Formula  Case  Theory  Result
gaseous CH3CH(CH3)NCH2  -  PBE0-D3(BJ)  electric dipole moment 1.43 D; HOMO energy (E_HOMO) -7.32 eV; computed HOMO-LUMO gap 6.92 eV; zero-point vibrational energy 328.1 kJ/mol; molar entropy in the standard state at 298 K 320 J/(mol K)
gaseous PtI2  name: platinum diiodide  ωB97M-V without VV10//ωB97X-D3(BJ)  dipole moment 0.00 D
gaseous Nb(NH2NH)Cl4  -  ωB97X-D3(BJ)  dipole moment 7.19 D
an isolated pair of neutral Ge and Au atoms  lowest electronic state found, positive if the Au end is positive  scalar-relativistic r2SCAN  dipole moment at a separation of 0.8 Å -1.88 D; dipole moment at a separation of 0.9 Å -0.88 D; dipole moment at a separation of 1 Å -1.70 D; dipole moment at a separation of 1.1 Å -1.11 D; dipole moment at a separation of 1.2 Å -1.12 D; dipole moment at a separation of 1.3 Å -0.62 D
gaseous TiCl3(OSiMe3)  name: trichloro(trimethylsiloxo)titanium  ωB97M-V without VV10//ωB97X-D3(BJ)  dipole moment 3.62 D
isolated O⁰–Ga⁰ atom pair  lowest-energy state found, μ > 0 for Ga(δ+) polarity  scalar-relativistic r2SCAN  dipole moment at a separation of 0.4 Å 2.34 D; dipole moment at a separation of 0.45 Å 2.97 D; dipole moment at a separation of 0.5 Å 3.54 D; dipole moment at a separation of 0.6 Å 4.55 D; dipole moment at a separation of 0.7 Å -2.61 D; dipole moment at a separation of 0.8 Å -2.52 D
gaseous As(NCO)3  name: tris(isocyanato)arsine  ωB97M-V without VV10//ωB97X-D3(BJ)  dipole moment 2.14 D
gaseous W(CO)4(PF3)  name: tetracarbonyl(trifluorophosphine)tungsten  ωB97M-V without VV10//ωB97X-D3(BJ)  dipole moment 2.95 D